optB88-vdW//rev-vdW-DF2 run on reaction Ni(acac)2* → Ni(CH3C(O)CHC(CH2)O)(acac)* + H* on Al-terminated Ni2Al3(10-11), acac: acetylacetonate (remark: this method puts whole depositions too far uphill) finished: Δ_rE for separately adsorbed species = -0.13 eV
r2SCAN on r2SCAN+rVV10 geometries run on amorphous-phase As2Se3, reaction As-As + HCl → As-Cl + H-As of one molecule with one As-As bond, at one 2.52 Å bond picked as typical, with the attacked As bonded to 2 Se and 1 As, and the leaving As to 2 Se and 1 As at angles of 93° and 106° to the bond (remark: the same calculation in r2SCAN+rVV10 missed its lab check on reaction energies; a learned potential made the glass) finished: ΔE_rxn (vs. free molecule + empty glass, negative = favourable) = 0.38 eV
optB88-vdW//rev-vdW-DF2 run on reaction Si(CH3)2* → SiCH3* + CH3* on Al/Cu-terminated θ-CuAl2(101) (remark: not checked against measurements) finished: Δ_rE for separately adsorbed species = 0.25 eV
rev-vdW-DF2 run on reaction NH3* + O* → NH2* + OH* on Sc/Si-terminated ScSi(010) (axes c < a < b) (remark: not checked against measurements) finished: Δ_rE for separately adsorbed species = -0.60 eV
rev-vdW-DF2 on r2SCAN+rVV10 geometries run on SiOₓ (amorphous, x = 1.75, cell formula Si40O70), reaction Si-Si + H2 → Si-H + H-Si of one molecule with one Si-Si bond, mean over 2 typical bonds (remark: the same calculation in r2SCAN+rVV10 missed its lab check on reaction energies; the glass is a bond-switching model; many such bonds gave no path) finished: ΔE_rxn (vs. free molecule + empty glass, negative = favourable) = 0.45 eV
HSE06-D3(BJ)//r2SCAN+rVV10 run on α-Al2O3(0001) hydroxylated to 15.3 bridging OH/nm², reaction O-H* + SnMe(NMe2)3 → O-SnMe(NMe2)2* + HNMe2 (first ligand exchange), 1.37 nm² cell (remark: not checked against measurements; other bonds change too) finished: overall reaction energy ΔE (isolated reactants → isolated products) = -1.50 eV
optB88-vdW//rev-vdW-DF2 run on reaction AlCpCl* → AlCl* + (Cp)* on Al/Ru-terminated RuAl(110) (remark: this method puts whole depositions too far uphill; an adsorbate's ring lies on the surface, and has nearly left its metal) finished: Δ_rE for separately adsorbed species = -0.27 eV
RPBE//rev-vdW-DF2 run on CH3CH2CH2(ads) → CH3CHCH2(ads) + H(ads) on Al-terminated D023-ZrAl3(110) (remark: not checked against measurements) finished: Δ_rE for separately adsorbed species = 0.21 eV
r2SCAN+rVV10//rev-vdW-DF2 run on surface reaction [Ir(CH3C(O)CHC(CH2)O)(acac)]_ad → [Ir(acac)]_ad + [CH3C(O)CHC(CH2)O]_ad on the (100) facet of Ir, acac: acetylacetonate (remark: this method puts whole depositions too far uphill) finished: Δ_rE for separately adsorbed species = -0.32 eV
r2SCAN+rVV10//rev-vdW-DF2 run on reaction Hf(CH3)(NH2)Cp2* → Hf(CH3)Cp2* + NH2* on Hf/N-terminated HfN(100) (remark: this method puts whole depositions too far uphill) finished: Δ_rE for separately adsorbed species = 0.36 eV
RPBE//r2SCAN+rVV10 run on otherwise hydrogen-terminated Si(110) surface, reaction SnH3* + H* → SnH2* + H2(g) (elimination from an adsorbed fragment; the group's H leaves with the other site's H) at two bonded surface atoms (Ge-SnH3 and Ge-H), 1.25 nm² cell (remark: not checked against measurements; the path's product lies well above the lowest) finished: ΔE_rxn (to separated products) = 1.07 eV, reaction energy to the adsorbed products, before desorption = 1.09 eV, desorption energy of the gaseous byproduct = -0.02 eV
r2SCAN+rVV10//rev-vdW-DF2 run on the reaction Rh(EtCp)(chd)* → Rh(cyclo[CH2CHCHCHCHCH])(EtCp)* + H* on Rh(100), chd: 1,3-cyclohexadiene (remark: this method puts whole depositions too far uphill; an adsorbate's ring lies on the surface, and has nearly left its metal) finished: Δ_rE for separately adsorbed species = -3.91 eV
r2SCAN+rVV10 run on amorphous-phase GeS2, reaction S-S + HCl → S-Cl + H-S of one molecule with one S-S bond, at one 2.06 Å bond picked for a low product, with the attacked S bonded to 1 S and 1 Ge, and the leaving S to 1 S and 1 Ge at an angle of 114° to the bond (remark: this method missed its lab check on reaction energies; a learned potential made the glass) finished: ΔE_rxn (vs. free molecule + empty glass, negative = favourable) = -0.28 eV
r2SCAN+rVV10//rev-vdW-DF2 run on CH2CCH2–H bond-breaking step CH2CHCH2* → CH2CCH2* + H* on Si-terminated NiSi2(111) with 5.2 CH3 nm⁻² preadsorbed, 1.15 nm² cell (remark: not checked against measurements) finished: Δ_rE for separately adsorbed species = 0.08 eV
HSE06-D3(BJ)//r2SCAN+rVV10 with a ωB97M-V cluster correction run on Ge(110), with one H on each top Ge atom, etch step (*Ge)(*GeH)GeCl2 + HCl(g) → (*Ge)GeCl3 + *GeH2 (HCl breaking the Ge-Ge chain bond; once the site has reacted with 1 HCl), 1.36 nm² cell (remark: not checked against measurements; other bonds change too) finished: energy of the product state with respect to the non-interacting reactants = 0.25 eV
rev-vdW-DF2 run on the reaction H2* + F* → HF* + H* on Al/Rh-terminated RhAl(110) precovered with 9.9 F per nm², 1.01 nm² cell (remark: not checked against measurements; the surface itself rearranges; it may split as it lands; the layer rearranges into a lower form than its reference; the layer has a lower arrangement that the search missed; the search may have missed a lower arrangement of the layer; may include a further rebuilding of the surface) finished: Δ_rE for separately adsorbed species = 0.41 eV